First-principles data

Formula & Functional & Result \\
\hline
the gas-phase reaction Ti(NEtMe)4 → Ti(NHMe)(NEtMe)3 + C2H4 & PBE0-D3(BJ) & imaginary frequency of the transition state (absolute value) 1033 cm^-1; R$_{TS}$(C-H) for bond breaking 1.703 Å; R$_{TS}$(N-C) for bond breaking 1.529 Å; length of the incipient N-H bond at the first-order saddle point 1.158 Å \\
gas-phase reaction PtCp2 + H2O → PtCp(OH) + CpH & PBE0-D3(BJ) & imaginary frequency of the transition state (absolute value) 1174 cm^-1; R$_{TS}$(O-H) for bond breaking 1.252 Å; R$_{TS}$(Pt-C) for bond breaking 3.061 Å; length of the incipient C-H bond at the first-order saddle point 1.359 Å; length of the incipient Pt-O bond at the first-order saddle point 2.050 Å \\